Computed values

Crystal & Symmetry & System & Method & net moment change per monovacancy (ΔM_vac) [μ_B] \\
\hline
PdLa2Ge & No. 11 & neutral point defect v_Pd & r²SCAN & 0.79 \\
Mo5Ti15N19 & No. 83 & neutral point defect v_N & r²SCAN & 1.05 \\
VSbO5 & No. 92 & neutral point defect Va_O & r²SCAN & 0.00 \\
BaPdS2 & I41/amd & neutral S vacancy & r2SCAN+rVV10 & 0.00 \\